Relaxed structures from a DFT study of the aqueous cleavage of the Si-O bond of Si(OH)3-OAl(OH)2(H2O) (a cluster model of a silicate of Al) by H3PO4; 3 further explicit waters

They can include metastable forms and fragments. Learned potentials proposed many of the starting structures.

An intermediate (1 Al, 16 H, 14 O, 1 P and 1 Si atoms, singlet), relaxed in B3LYP-D4 in a continuum of water:
33
pbc="F F F"
O -2.759 0.029 -2.067
Al -1.644 0.293 -0.764
O -2.036 -0.799 0.64
O -1.67 1.98 -0.284
O 0.006 -0.209 -1.254
Si 1.629 0 -0.412
O 2.161 0.969 -1.659
O 3.101 0.297 0.489
O 1.792 -1.665 -0.45
O 0.161 2.985 1.153
P 0.777 1.762 1.918
O 2.3 2.087 2.117
O 0.084 1.446 3.194
O 0.706 0.568 0.902
O 0.174 -1.436 -3.586
O -0.413 -2.831 0.767
O -2.33 0.255 2.968
H -2.995 -0.876 -2.309
H -1.444 -1.621 0.721
H -2.505 2.465 -0.336
H -0.63 2.678 0.557
H 1.539 1.093 -2.39
H 3.891 0.438 -0.052
H 2.615 -1.984 -0.048
H -0.124 -0.852 -4.301
H 2.847 1.465 1.516
H -2.431 -0.401 3.674
H 1.092 -1.654 -3.814
H -2.166 -0.405 1.574
H 0.391 -2.51 0.293
H -0.73 -3.589 0.251
H 0.065 -0.674 -2.14
H -1.456 0.696 3.132

An intermediate (1 Al, 16 H, 14 O, 1 P and 1 Si atoms, singlet), relaxed in B3LYP-D4 in a continuum of water:
33
pbc="F F F"
O -1.141 2.138 1.31
Al -0.312 0.402 1.586
O 1.461 1.177 1.649
O 0.509 -1.355 1.643
O -0.048 0.489 -0.374
Si -0.271 -0.588 -1.726
O -1.996 -0.46 -1.387
O -0.481 0.038 -3.252
O -0.282 -2.217 -1.396
O 3.879 -1.175 -1.983
P 2.697 -0.766 -0.97
O 2.382 -1.923 -0.041
O 3.065 0.517 -0.254
O 1.528 -0.551 -1.985
O -2.635 2.162 -0.854
O -1.986 -0.52 1.187
O -0.62 0.539 3.336
H -1.607 2.503 2.078
H 1.881 1.183 2.523
H 4.741 -1.281 -1.546
H 1.271 -1.606 1.011
H -2.567 -1.036 -1.916
H 0.343 0.129 -3.751
H 0.598 -2.616 -1.305
H -0.106 -2.105 1.657
H -2.187 -0.568 0.198
H 2.166 0.914 0.956
H -3.587 2.269 -0.703
H -2.518 1.223 -1.141
H -1.758 2.212 0.514
H -2.771 -0.169 1.635
H 0.584 1.195 -0.586
H -0.234 -0.154 3.887

The reactants' complex (1 Al, 16 H, 14 O, 1 P and 1 Si atoms, singlet), relaxed in B3LYP-D4 in a continuum of water:
33
pbc="F F F"
O -2.426 0.185 1.999
Al -0.62 0.42 1.275
O 1.179 0.752 0.779
O -0.117 -1.273 2.019
O -1.167 -0.22 -0.284
Si -1.055 -0.365 -1.866
O -1.017 -1.923 -2.37
O -2.368 0.354 -2.555
O 0.291 0.431 -2.435
O 3.616 -2.86 -0.678
P 2.089 -2.285 -0.646
O 1.658 -2.56 0.789
O 2.174 -0.773 -0.94
O 1.294 -3.023 -1.707
O 0.158 2.972 -1.37
O -0.227 1.127 3.088
O -1.007 2.285 0.869
H -2.739 0.709 2.755
H 1.639 0.114 0.092
H 4.015 -2.82 -1.562
H -0.842 -1.889 2.208
H -0.166 -2.405 -2.143
H -2.48 0.269 -3.513
H 1.115 0.039 -2.037
H 0.61 -1.806 1.493
H 0.356 0.612 3.669
H 1.823 0.96 1.472
H 0.257 2.106 -1.839
H -0.367 3.528 -1.966
H -3.156 0.124 1.36
H 0.019 2.062 3.186
H -0.597 2.613 0.004
H -1.943 2.54 0.852
